orthorhombic CsCdAuS2 (Cmme) was studied in r2SCAN+rVV10, where its maximum phonon frequency equals 342 cm-1, its highest LO phonon frequency at Γ equals 342 cm-1, its DOS-weighted average phonon frequency ω_av equals 138 cm-1, its θ_D (from mean phonon frequency) equals 265 K, its largest frequency gap in the phonon band structure equals 65 cm-1 and its vibrational energy at 0 K equals 25.7 meV per atom.
Within r2SCAN, hexagonal CaCdGe (P-62m) (remark: may be too low, without LO-TO splitting) is found to have a maximum phonon frequency of 217 cm-1.